DFT results

DFT (PBEsol) predicts that Co on the Mo site at the tetragonal MoSi2(110)/Si-terminated 3C-SiC(111) coincidence interface (0.71 nm² of interface per solute atom, surface cell ratio 4:9, relative rotation 0.1°, residual SiC strain -2% / -2.3%) (remark: the same calculation in r2SCAN missed its lab check; an idealized interface, with no sites tried inside the SiC; includes a transfer of charge that parted faces wouldn't have) has a Rice-Wang strengthening energy per solute atom (positive = strengthening, negative = embrittling), solute remaining on the SiC surface of 2.15 eV. transition-state theory on HSE06//r²SCAN+rVV10 with r²SCAN+rVV10's prefactor gives a single Au atom adsorbed on monolayer 1T-ZrS2 (remark: the same calculation in r2SCAN+rVV10 missed its lab check on barriers; the program warned about an electronic state; may depend on the cell and k-mesh) a hop frequency per pathway in the easiest direction at 25 °C of 9.7e+07 s⁻¹, a hop frequency per pathway in the easiest direction at 100 °C of 7e+08 s⁻¹, a hop frequency per pathway in the easiest direction at 250 °C of 6.7e+09 s⁻¹ and a hop frequency per pathway in the easiest direction at 400 °C of 2.3e+10 s⁻¹.